DFT results

- Al3Sc (space group Pm-3m), germanium on an aluminum site at a coherent twin boundary (CTB) on (111), a mirror twin, relative to its site in the bulk: PBEsol on rescaled r²SCAN geometries (VASP) (remark: not checked against measurements) relative energy of the site adjacent to 8 Al and 4 Sc atoms at a distance of 0.0 Å from the middle of the fault -0.078 eV, relative energy of the site adjacent to 8 Al and 4 Sc atoms at a distance of 2.3 Å from the middle of the fault 0.030 eV
- AlN (space group F-43m), substitutional Be on the Al site at the (111) intrinsic stacking fault, charge -1, relative to its site in the bulk on the polar fault's lower-energy side: PBEsol on rescaled r²SCAN geometries (VASP) (remark: not checked against measurements; uncertain by about 0.02 eV from the potential step across the fault) site energy at 0.3 Å from the fault center toward the cation face (hexagonal stacking) 0.233 eV, site energy E_site in hexagonal (ABA) stacking at a distance of 2.2 Å from the central plane of the fault in the anion-face direction 0.024 eV, segregation energy E_seg (negative if favorable) in locally cubic stacking, 4.7 Å from the fault center on the anion-face side 0.007 eV